First-principles data

With PBEsol ΔSCF on r2SCAN+rVV10 geometries, we obtain for a C atom (bonded to H, 2 C and Ru; C-C 1.43 Å, C-Ru 2.19 Å; one of 2 alike) of gaseous (2,4-dimethylpentadienyl)(ethylcyclopentadienyl)ruthenium (Ru(EtCp)(dmpd)) (isolated molecule) (remark: its lab check passed, but lacked some of these elements) a core-level C 1s binding energy (from the vacuum level, calibrated to one measured line) of 289.98 eV and a core-level C 1s binding-energy shift (relative to C bonded to 4 H in gaseous CH4) of -0.86 eV.

With PBEsol ΔSCF on r2SCAN+rVV10 geometries, we obtain for a C atom (in CHO2; bonded to 2 O, and to 2 Ru of the surface) of reacted HCOOH (split into CHO2 (on Al and Ru) and H (on Ru)) on bare RuAl (110) substrate (at a coverage of 1.00/nm²) (remark: its lab check passed, but had no case like this; other products may be lower) a core-level C 1s binding energy (from the Fermi level, calibrated to one measured line) of 286.69 eV.

With r2SCAN ΔSCF on r2SCAN+rVV10 geometries, we obtain for a C atom (in CF2; bonded to 2 F, and to 2 Si of the surface) of reacted CF3 (split into CF2 (on Si) and F (on Si)) on clean NiSi(010) slab (Miller indices referred to the Pnma cell with b shortest) (at a coverage of 0.89/nm²) (remark: its lab check passed, but had no case like this; the thin slab distorts; the surface is metastable, as it has a lower form; other products may be lower) a core-level C 1s binding energy (from the Fermi level, calibrated to one measured line) of 286.90 eV.

With PBEsol ΔSCF on r2SCAN+rVV10 geometries, we obtain for a C atom (bonded to 2 H, C and S) of intact adsorbed EtSH on clean Rh(111) (at a coverage of 1.01/nm²) (remark: its lab check passed, but had no case like this; at best metastable, as a reacted form is lower) a core-level C 1s binding energy (from the Fermi level, calibrated to one measured line) of 284.97 eV.